Simulation summary

- TiO2 (Pnma), (001) surface, 9.0 Å film: MACE-MPA-0 (machine-learned potential) (remark: doubtful) surface energy 0.84 J/m² [lab value: TiO2 (rutile, P42/mnm): mean surface energy = 2.2 J/m² (calorimetry)]
- tetragonal LaC₂(001) surface, film 13.1 angstroms in thickness: PET-OMat-S (machine-learned potential) surface energy 0.88 J/m²
- FeNi(110) surface (P4/nmm, #129), film 3.5 angstroms in thickness: MACE-MPA-0 (machine-learned potential) surface energy 2.14 J/m²
- WP(110) surface (I4₁md, #109), film 4.5 angstroms in thickness: GGA-PBEsol surface energy 2.07 J/m²
- CuPt-ordered GaInSb₂(112̄0) surface, film 8.9 angstroms in thickness: PBE+D3(BJ) (remark: doubtful: it includes the strain energy of another functional's geometry) surface energy 0.54 J/m²
- In₂PSb(112̄0) surface (R3m, #160), film 6.7 angstroms in thickness: RPBE (remark: doubtful: it includes the strain energy of another functional's geometry) surface energy 0.33 J/m²
- BaFe2PAs (I4mm), (100) surface, 3.8 Å film: r²SCAN (remark: doubtful: it includes the strain energy of another functional's geometry) surface energy 0.89 J/m²
- Ru3Co4 (C2/m), (100) surface, 8.2 Å film: DFT-LDA surface energy 3.27 J/m²
- CSi₃(112̄0) surface (R3m, #160), film 6.6 angstroms in thickness: PET-MAD-S 1.6 (machine-learned potential) surface energy 1.05 J/m²
- AlInSb₂(112̄0) surface (R3m, #160), film 4.5 angstroms in thickness: GGA-PBE (remark: doubtful: it includes the strain energy of another functional's geometry) surface energy 0.38 J/m²
- CuCo₄(001) surface (Immm, #71), film 18.2 angstroms in thickness: MEAM (force field) surface energy 2.02 J/m²
- ZrHfO₄(010) surface (P2₁/m, #11), film 5.4 angstroms in thickness: DFT-LDA (remark: doubtful: it includes the strain energy of another functional's geometry) surface energy 2.06 J/m²
- TiCu₂Co(110) surface (P4mm, #99), film 6.4 angstroms in thickness: EAM (force field) surface energy 1.62 J/m²
- MnCrSe₂(101̄0) surface (P3̄m1, #164), film 9.9 angstroms in thickness: PET-OMat-S (machine-learned potential) (remark: not the ground state) surface energy 0.42 J/m²
- RuAs4 (P21/c), (010) surface, 5.1 Å film: r²SCAN+rVV10 (remark: doubtful: it includes the strain energy of another functional's geometry) surface energy 1.03 J/m²
- Al₂AsP(112̄0) surface (P3m1, #156), film 5.9 angstroms in thickness: SevenNet-0+D3(BJ) (machine-learned potential) surface energy 0.89 J/m²